Simulation summary

With a learned potential, on a structure that the potential relaxed and DFT didn't, we obtain for Na3SiBO5 in P21 a V_MLIP (MLIP-relaxed geometry, not DFT-relaxed) of 10.79 Å³ per atom, a MLFF formation energy E_form of the MLFF-optimised structure without DFT re-optimisation of -2.528 eV/atom and a ΔE_MLIP vs. competing phases (MLIP-relaxed, not DFT-relaxed) of 98 meV per atom.